{"formula": "N2H4 adsorbed on a free monolayer of MoS2", "case": "coverage 0.72 per nm², intact", "xc": "r2SCAN+rVV10", "minimum nonbonded N(ads)···S(surf) distance [Å]": 3.22, "largest N-N bond length change upon adsorption [Å]": -0.004, "largest change in N–H bond distance upon adsorption [Å]": 0.003}